Within DFT (r2SCAN), HfTaNi6 (P-6m2) is found to have a reflectivity (450 nm) of 63 %, a reflectivity (550 nm) of 58 %, a reflectivity (633 nm) of 57 % and a reflectivity (650 nm) of 58 %.